{"compound": "TiNb2Hf4C7", "space_group": "Imm2", "method": "TM", "DOS within ~0.4 eV of EF [states/eV per atom]": 0.247}
{"compound": "1T-niobium(IV) telluride", "space_group": "P-3m1", "method": "r2SCAN+D3(BJ)", "DOS within ~0.4 eV of EF [states/eV per atom]": 0.558}
{"compound": "Cu4Ca2SiAs3", "space_group": "P-4m2", "method": "BEEF-vdW", "DOS within ~0.4 eV of EF [states/eV per atom]": 0.292}
{"compound": "W3SnS4Se4", "space_group": "Pm", "system": "Cl substituting for S (site 1 of 4), 1 in 8", "method": "r²SCAN", "DOS within ~0.4 eV of EF [states/eV per atom]": 0.239}